Simulation summary

| crystal | space group | system | theory | theoretical smallest valence-to-conduction band gap at the same k-point [eV] |
|---|---|---|---|---|
| LiNaClBr | R3m, No. 160 | under uniaxial strain of -2.25% in the [0001] direction, other dimensions fixed | HSE06@PBE | 5.736 |